Simulation summary

According to transition-state theory on r²SCAN+rVV10 (no better than guessing on published processes), the initial uptake of bis(ethylcyclopentadienyl)ruthenium after the inhibitor acetic acid (100 Pa; a layer with a one-molecule gap in each cell wherever it stays) on bare Ru(0001) as against amorphous SiO2 with 4.1 × 10¹⁴ OH/cm² (precursor at 10 Pa) (remark: this method missed its lab check on sticking probabilities; first steps on ideal surfaces, not a film's selectivity; one patch of a glass that a learned potential made; the slab has a lower form; this approach missed its lab check on selectivity; uptake on Ru(0001) is rough) has a log10 of the ratio of the uptake rate on Ru(0001) to that on SiO2 at 150 °C of 15.9 and a log10 of the ratio of the uptake rate on Ru(0001) to that on SiO2 at 250 °C of 12.9.